First-principles data

Formula; Space group; Theory; Theoretical E_g (direct) [eV]
Hf4ZrS5Se5; P3m1; EV93; 1.067